Computed values

one adsorbed Zr atom on an Rh(111) substrate by PBEsol => d_TS(ad–Rh), shortest, lowest-barrier hop 2.34 Å, saddle-point height over the outermost atom of the clean surface, lowest-energy hopping path 1.87 Å, Bader charge at the transition state of the lowest-barrier hop 1.27 e, magnitude of the Hirshfeld atomic spin population N↑ − N↓ of the adatom at the easiest hop's saddle point 0.00 μ_B